Calculated properties

orthorhombic NiCuC4N4 (space group Cmcm) by r²SCAN+rVV10 -> formation energy 0.35 eV per atom
tetragonal HgTe (space group P42/mnm) by GGA-PBEsol -> formation energy -0.08 eV per atom [measured: HgTe (F-43m): formation enthalpy -7.6 kcal/mol, or -0.165 eV/atom (298 K)]
tetragonal CaI2 (space group P42/mnm) by r²SCAN -> formation energy -1.98 eV per atom [measured: CaI2 (CdI2 type, P-3m1): formation enthalpy -127.8 kcal/mol (298 K)]
cubic BaZn (space group Pm-3m) by MS2 -> formation energy -0.08 eV per atom
orthorhombic Hf2CuB2 (space group Cmmm) by r²SCAN -> formation energy -0.67 eV per atom
trigonal K2SrO2 (space group P-3m1) by SevenNet-l3i5 (machine-learned potential) (remark: doubtful: it relaxed to a cell whose proportions differ from the given one's by over 8%) -> formation energy -1.69 eV per atom
trigonal CaTlO6I (space group P312) by GGA-PBEsol -> formation energy -1.18 eV per atom
cubic TaRuAs (space group F-43m) by GGA-PBEsol -> formation energy -0.41 eV per atom